Calculated properties

Compound	Symmetry	System	measured	Method	Remark	Result
Pt<sub>5</sub>Ga<sub>3</sub>	#65	(221) facet	-	RPBE	-	adsorption energy of O by RPBE 0.99 eV; adsorption energy of CO by RPBE -1.27 eV; adsorption energy of O less that of CO by RPBE 2.26 eV
LuBiO<sub>4</sub>	#125	(111) facet	-	HSE06, as a correction to r2SCAN+rVV10	a learned potential puts a cut that couldn't be used 0.12 J/m² lower	ionisation energy by HSE06 8.18 eV; electron affinity by HSE06 at the most stable face 5.78 eV
Rh<sub>6</sub>ZnAl<sub>5</sub>	#71	(001) facet	-	r2SCAN	-	adsorption energy of whole H2O in r2SCAN -0.39 eV
KGaTe<sub>2</sub>	#15	-	-	r2SCAN+rVV10	-	density 4.31 g/cm³; energy above competing phases 15 meV/atom; cohesive energy 3.06 eV/atom
Ir<sub>6</sub>BeGa<sub>4</sub>Al	#99	(100) facet	-	LDA	-	surface energy 1.93 J/m2
Ru<sub>3</sub>IrGaGe<sub>3</sub>	#146	(11-20) facet	-	r2SCAN	-	surface energy 1.80 J/m2
half-Heusler ScAuPb	-	(111) facet	-	r2SCAN	may be polar	surface energy 1.14 J/m2
Hf<sub>4</sub>PdAu	#123	-	-	r2SCAN	-	density 14.23 g/cm³; energy above competing phases 2 meV/atom; cohesive energy 5.98 eV/atom; states at Fermi level 0.63 per eV per atom
ZrOsB	#189	-	-	r2SCAN	-	shear modulus 166 GPa; Young's modulus 411 GPa
YBiO	#129	(100) facet	-	r2SCAN	-	surface energy 0.50 J/m2
Sr<sub>3</sub>Ca<sub>2</sub>As<sub>3</sub>	#193	-	-	r2SCAN+rVV10	-	density 4.07 g/cm³; energy above competing phases 21 meV/atom; cohesive energy 3.71 eV/atom; states at Fermi level 0.01 per eV per atom
Na<sub>15</sub>W<sub>4</sub>O<sub>20</sub>	#2	-	-	r2SCANh	the magnetic order is undecided	largest atomic moment 0.72 μB; magnetisation 0.02 T; lead of parallel spins over the best other order 0.0 meV per magnetic atom
Ta<sub>9</sub>W<sub>6</sub>TlIn<sub>2</sub>	#63	-	-	r2SCAN	-	density 15.51 g/cm³; energy above competing phases 29 meV/atom; cohesive energy 7.06 eV/atom; states at Fermi level 0.76 per eV per atom
Ag3Ta4Se9	P3m1	-	-	a learned potential, on a structure that the potential relaxed and DFT didn't	-	volume by a learned potential, on a structure that it relaxed and DFT didn't 24.24 Å³ per atom; formation energy by a learned potential, on a structure that it relaxed and DFT didn't -0.589 eV per atom; energy above rivals by a learned potential, on a structure that it relaxed and DFT didn't 148 meV per atom
Al<sub>2</sub>(CN<sub>2</sub>)<sub>3</sub>	#167	-	-	r2SCAN	-	net magnetic moment 0.00 μB/atom
lithium perrhenate	#2	-	-	HSE06	-	calculated band gap 5.74 eV
Ni<sub>3</sub>Cd<sub>2</sub>Sn	#42	-	-	r2SCAN	-	density 8.81 g/cm³; energy above competing phases 70 meV/atom; cohesive energy 3.26 eV/atom; states at Fermi level 0.46 per eV per atom
Cs<sub>3</sub>NaPt<sub>2</sub>Te<sub>6</sub>	#12	-	-	HSE06	-	calculated band gap 0.94 eV
Ca<sub>3</sub>SnGe<sub>2</sub>(BO<sub>3</sub>)<sub>6</sub>	#2	-	-	r2SCAN	-	net magnetic moment 0.00 μB/atom
CaRh<sub>3</sub>Ga<sub>2</sub>	#191	(11-20) facet	-	r2SCAN	-	surface energy 1.62 J/m2
Pd<sub>2</sub>TlPb<sub>3</sub>	#42	-	-	r2SCAN	-	bulk modulus 71 GPa
TiV<sub>2</sub>Tc<sub>2</sub>Co	#164	-	-	r2SCAN	-	calculated band gap 0.00 eV
niobium disulfide	#190	-	NbS2 (phase not stated): cohesive energy 5.68 eV per atom; NbS2 (rhombohedral, R3m): density 4.4 g/cm³ (298 K)	r2SCAN+rVV10	-	density 4.24 g/cm³; energy above competing phases 16 meV/atom; cohesive energy 5.52 eV/atom; states at Fermi level 0.52 per eV per atom
ZrSn<sub>3</sub>O<sub>8</sub>	#31	-	-	r2SCAN	-	density 6.48 g/cm³; energy above competing phases 18 meV/atom; cohesive energy 5.50 eV/atom
Mn<sub>2</sub>Sc<sub>3</sub>AlO<sub>8</sub>	#212	-	-	r2SCAN+U, with HSE06's ε∞	-	highest vibration at Γ, with the longitudinal shift 715 cm⁻¹
Hg<sub>2</sub>Cd	#194	-	-	r2SCAN+rVV10	-	density 12.35 g/cm³; cohesive energy 0.91 eV/atom; states at Fermi level 0.336 per eV per atom
Ti<sub>2</sub>InC	#166	-	Ti2InC (P63/mmc): density 6.2 g/cm³ (theoretical density from lattice parameters)	r2SCAN	-	density 6.14 g/cm³; energy above competing phases 28 meV/atom; cohesive energy 5.60 eV/atom; states at Fermi level 0.32 per eV per atom
Si<sub>3</sub>AsN<sub>3</sub>	#186	-	-	DD-RSH-CAM	-	calculated band gap by DD-RSH-CAM 3.39 eV
Ti<sub>4</sub>ZnAl<sub>11</sub>	#99	-	-	r2SCAN	-	shear modulus 91 GPa; Young's modulus 217 GPa
Ag<sub>2</sub>Al<sub>2</sub>Te<sub>3</sub>S	#5	Be replacing Al	-	derived from HSE06 and from a hydrogen-like model (on r2SCAN+rVV10's band mass)	-	distance of the dopant's acceptor level from the nearer band edge 0.07 eV
As<sub>2</sub>TeS<sub>2</sub>	#14	-	-	r2SCAN+rVV10	-	volume 25.9 Å³/atom
K<sub>3</sub>Na<sub>2</sub>Au<sub>3</sub>Hf<sub>4</sub>O<sub>12</sub>	#12	-	-	the study of doping limits (r2SCAN, against HSE06's band edges)	-	n-type doping limit below the conduction-band bottom 3.82 eV